Computed values

| compound | space group | system | functional | result |
|---|---|---|---|---|
| Mg4As2O9 | No. 165 | partner: Ag(111) | r2SCAN+rVV10 | work of adhesion to Ag(111) by r2SCAN+rVV10 0.79 J/m²; wetting ratio with Ag(111) by r2SCAN+rVV10 0.34; energy of the interface with Ag(111) by r2SCAN+rVV10 1.60 J/m² |
| SrCuSF | No. 129 | partner: Ag(111), face: (0 0 1) | r2SCAN+rVV10 | work of adhesion to Ag(111) by r2SCAN+rVV10 1.45 J/m²; wetting ratio with Ag(111) by r2SCAN+rVV10 0.62; energy of the interface with Ag(111) by r2SCAN+rVV10 0.93 J/m² |
| BeTiN2 | No. 33 | partner: Ag(111), face: (1 0 0) | r2SCAN+rVV10 | work of adhesion to Ag(111) by r2SCAN+rVV10 1.40 J/m² |
| mullite-type Bi2Ga4O9 | - | - | r2SCAN+rVV10 | work of adhesion to Ag(111) by r2SCAN+rVV10 1.03 J/m²; wetting ratio with Ag(111) by r2SCAN+rVV10 0.44 |